Simulation summary

α-quartz SiO2(0001) hydroxylated with 9.7 geminal silanols per nm², one impact of a neutral 25 eV Ar atom, incident along the normal, aimed at a point 0.1 Å from the highest Si atom, on a line that passes 1.36 Å from O at the top and 1.42 Å from O 0.2 Å below the top, slab at 0 K by r²SCAN molecular dynamics (remark: one trajectory, not a mean) → greatest depth of the Ar (below the host's highest atom, negative above it) -0.35 Å, closest approach of the projectile to any H atom 2.35 Å, closest approach of the projectile to any O atom 1.88 Å, closest approach of the projectile to any Si atom 1.62 Å
Si(100)-(2×1), with one Br on each dimer atom, one impact of a neutral 50 eV Ar atom, incident at 30° from the normal, on a line that passes 1.73 Å from Br 2.1 Å above the top and 1.54 Å from Si 1.2 Å below the top, slab at 0 K by r²SCAN molecular dynamics (remark: the slab is thin for this impact; one trajectory, not a mean) → greatest depth of the Ar (below the host's highest atom, negative above it) 4.78 Å